DFT results

With r2SCAN on HSE06 geometries, we obtain for an oxygen vacancy defect (Vac_O) in monoclinic HfO2 (charge -2, spin 1, on the O site with 4 Hf at a mean 2.20 Å, about C1 symmetry, nucleus: O with 4 Hf at 2.11 to 2.25 Å, 4.53 Å from the atom with the most spin) (remark: the ground state is unsure; in a test radical the isotropic part was over 25% off the all-electron value) an isotropic ¹⁷O hyperfine coupling a of -3.83 MHz and an axial ¹⁷O hyperfine coupling b (A∥ = a + 2b) of -1.63 MHz. Calculations on substitutional iron on the silicon site (Fe_Si) in alpha-quartz SiO2 (charge -2, spin 2, about C2 symmetry, nucleus: O with 2 Si at 1.61 to 1.65 Å, 4.35 Å from the atom with the most spin, mean of 2 alike) with HSE06 yield an isotropic ¹⁷O hyperfine coupling a of -0.40 MHz, an axial ¹⁷O hyperfine coupling b (A∥ = a + 2b) of -0.18 MHz, a quadrupole coupling eQVzz/h of ¹⁷O of -4.89 MHz, a field-gradient asymmetry η of 0.32, a net spin on the atom (in its Voronoi cell) of 0.002 electrons and a net p spin on the atom (in its PAW sphere) of 0.001 electrons. Calculations on substitutional phosphorus on the silicon site next to interstitial oxygen (P_Si–O_i) in 4H-SiC (P63mc, #186) (4H polytype, charge 0, spin 1/2, on the hexagonal site of Si, about Cs symmetry, nucleus: O with 1 C at 1.41 Å and 1 P at 1.59 Å, part of the defect, 1.59 Å from the atom with the most spin) with HSE06 (remark: this charge is never the stable one) yield an isotropic ¹⁷O hyperfine coupling a of -67.4 MHz, an axial ¹⁷O hyperfine coupling b (A∥ = a + 2b) of -1.49 MHz, a quadrupole coupling eQVzz/h of ¹⁷O of -9.73 MHz, a field-gradient asymmetry η of 0.43, a net spin on the atom (in its Voronoi cell) of 0.017 electrons and a net s spin on the atom (in its PAW sphere) of 0.007 electrons. Calculations on substitutional magnesium on the gallium site (Mg_Ga) in monoclinic Ga2O3 (charge 0, spin 1/2, on the Ga site with 6 O at a mean 2.00 Å, about C1 symmetry, nucleus: O with 2 Ga at 1.81 to 1.82 Å and 1 Mg at 1.98 Å, 2.86 Å from the atom with the most spin) with PBEsol on HSE06 geometries yield an isotropic ¹⁷O hyperfine coupling a of -6.80 MHz, an axial ¹⁷O hyperfine coupling b (A∥ = a + 2b) of -15.1 MHz, a quadrupole coupling eQVzz/h of ¹⁷O of 4.15 MHz and a net spin on the atom (in its Voronoi cell) of 0.097 electrons. With r2SCAN on HSE06 geometries, we obtain for substitutional lanthanum on the zirconium site (La_Zr) in monoclinic ZrO2 (charge +2, spin 3/2, about C1 symmetry, nucleus: O with 3 Zr at 2.16 to 2.30 Å and 1 O at 2.39 Å, with the most spin) (remark: a lower, rearranged state exists; in a test radical the isotropic part was over 25% off the all-electron value) an isotropic ¹⁷O hyperfine coupling a of -27.8 MHz and an axial ¹⁷O hyperfine coupling b (A∥ = a + 2b) of -35.5 MHz. Calculations on an yttrium vacancy defect (Vac_Y) in bixbyite Y2O3 (charge +1, spin 1, on the Y site with 6 O at a mean 2.28 Å, about C1 symmetry, nucleus: O with 3 Y at 2.15 to 2.26 Å, 3.29 Å from the atom with the most spin) with DD-PBE0 on HSE06 geometries (remark: the state is in doubt) yield an isotropic ¹⁷O hyperfine coupling a of -1.28 MHz, an axial ¹⁷O hyperfine coupling b (A∥ = a + 2b) of -1.53 MHz, a quadrupole coupling eQVzz/h of ¹⁷O of -0.84 MHz and a net spin on the atom (in its Voronoi cell) of 0.017 electrons. Calculations on substitutional fluorine on the oxygen site (F_O) in alpha-Al2O3 (charge 0, spin 1/2, about C2 symmetry, nucleus: O with 4 Al at 1.87 to 1.99 Å, 1.89 Å from the atom with the most spin, mean of 2 alike) with r2SCAN on HSE06 geometries (remark: this charge is never the stable one; in a test radical the isotropic part was over 25% off the all-electron value) yield an isotropic ¹⁷O hyperfine coupling a of -51.7 MHz and an axial ¹⁷O hyperfine coupling b (A∥ = a + 2b) of -2.40 MHz. Calculations on substitutional osmium on the gallium site (Os_Ga) in InGaZnO4 (P2/m, #10) (Ga and Zn ordered in rows, charge +2, spin 1/2, about Cs symmetry, nucleus: O with 1 Os at 1.98 Å and 3 In at 2.25 to 2.28 Å, 1.98 Å from the atom with the most spin) with DD-PBE0 on HSE06 geometries yield an isotropic ¹⁷O hyperfine coupling a of -3.02 MHz, an axial ¹⁷O hyperfine coupling b (A∥ = a + 2b) of -9.67 MHz, a quadrupole coupling eQVzz/h of ¹⁷O of -3.74 MHz and a net spin on the atom (in its Voronoi cell) of 0.058 electrons. With r2SCAN on HSE06 geometries, we obtain for substitutional copper on the zinc site next to a zinc vacancy defect (Cu_Zn–Vac_Zn) in ZnO (charge +1, spin 2, about C1 symmetry, nucleus: O with 3 Zn at 1.90 to 1.91 Å, 3.77 Å from the atom with the most spin) (remark: the ground state is unsure; sensitive to the k-mesh; in a test radical the isotropic part was over 25% off the all-electron value) an isotropic ¹⁷O hyperfine coupling a of -6.09 MHz and an axial ¹⁷O hyperfine coupling b (A∥ = a + 2b) of -6.42 MHz. Calculations on substitutional aluminum on the silicon site (Al_Si) in HfSiO4 (I41/amd, #141) (charge 0, spin 1/2, about Cs symmetry, nucleus: O with 1 Si at 1.63 Å and 2 Hf at 2.12 to 2.27 Å, 2.8 Å from the atom with the most spin, mean of 2 alike) with HSE06 (remark: a lower, rearranged state exists) yield an isotropic ¹⁷O hyperfine coupling a of -2.74 MHz, an axial ¹⁷O hyperfine coupling b (A∥ = a + 2b) of -3.29 MHz, a quadrupole coupling eQVzz/h of ¹⁷O of -2.65 MHz, a field-gradient asymmetry η of 0.84, a net spin on the atom (in its Voronoi cell) of 0.016 electrons and a net p spin on the atom (in its PAW sphere) of 0.015 electrons. With DD-PBE0 on HSE06 geometries, we obtain for substitutional cobalt on the indium site (Co_In) in bixbyite In2O3 (charge +1, spin 1/2, on the In site with 6 O at a mean 2.18 Å, about S6 symmetry, nucleus: O with 1 Co at 1.94 Å and 3 In at 2.22 to 2.27 Å, 1.94 Å from the atom with the most spin, mean of 6 alike) an isotropic ¹⁷O hyperfine coupling a of -1.91 MHz, an axial ¹⁷O hyperfine coupling b (A∥ = a + 2b) of 10.2 MHz, a quadrupole coupling eQVzz/h of ¹⁷O of -5.77 MHz and a net spin on the atom (in its Voronoi cell) of -0.049 electrons. Calculations on interstitial hydrogen next to interstitial hydrogen (H_i–H_i) in A-type La2O3 (charge -1, spin 1/2, about C2 symmetry, nucleus: O with 4 La at 2.35 to 2.47 Å and 1 H at 2.46 Å, 2.46 Å from the atom with the most spin, mean of 2 alike) with HSE06 (remark: this charge is never the stable one) yield an isotropic ¹⁷O hyperfine coupling a of -12.5 MHz, an axial ¹⁷O hyperfine coupling b (A∥ = a + 2b) of -9.85 MHz, a quadrupole coupling eQVzz/h of ¹⁷O of 0.44 MHz, a field-gradient asymmetry η of 0.89, a net spin on the atom (in its Voronoi cell) of 0.055 electrons and a net s spin on the atom (in its PAW sphere) of 0.002 electrons. Calculations on substitutional aluminum on the hafnium site next to an oxygen vacancy defect (Al_Hf–Vac_O) in ordered Hf0.5Zr0.5O2 (Pc, #7) (polar orthorhombic phase, Hf and Zr in alternate (001) planes, charge +2, spin 1/2, on the O site with 2 Hf and 2 Zr at a mean 2.19 Å, about C1 symmetry, nucleus: O with 1 Al at 1.96 Å, 1 Hf at 2.05 Å and 1 Zr at 2.19 Å, 2.39 Å from the atom with the most spin) with HSE06 yield an isotropic ¹⁷O hyperfine coupling a of -36.8 MHz, an axial ¹⁷O hyperfine coupling b (A∥ = a + 2b) of -29.1 MHz, a quadrupole coupling eQVzz/h of ¹⁷O of -2.01 MHz, a field-gradient asymmetry η of 0.50, a net spin on the atom (in its Voronoi cell) of 0.173 electrons and a net s spin on the atom (in its PAW sphere) of 0.006 electrons. Calculations on an oxygen vacancy defect (Vac_O) in sinoite (Si2N2O) (charge +1, spin 1/2, about Cs symmetry, nucleus: O with 2 Si at 1.62 to 1.63 Å, 3.68 Å from the atom with the most spin, mean of 2 alike) with PBEsol on HSE06 geometries (remark: this charge is never the stable one) yield an isotropic ¹⁷O hyperfine coupling a of -3.36 MHz, an axial ¹⁷O hyperfine coupling b (A∥ = a + 2b) of -0.51 MHz, a quadrupole coupling eQVzz/h of ¹⁷O of -5.09 MHz and a net spin on the atom (in its Voronoi cell) of 0.003 electrons. With PBEsol on HSE06 geometries, we obtain for an oxygen vacancy defect next to a titanium vacancy defect (Vac_O–Vac_Ti) in tetragonal SrTiO3 (charge -1, spin 1/2, on the O site with 4 Sr and 2 Ti at a mean 2.49 Å, about C1 symmetry, nucleus: O with 1 Ti at 2.00 Å and 4 Sr at 2.49 to 3.06 Å, with the most spin) (remark: this charge is never the stable one; some of the distortion may be the host's own) an isotropic ¹⁷O hyperfine coupling a of -20.1 MHz, an axial ¹⁷O hyperfine coupling b (A∥ = a + 2b) of -89.0 MHz, a quadrupole coupling eQVzz/h of ¹⁷O of -9.96 MHz and a net spin on the atom (in its Voronoi cell) of 0.607 electrons.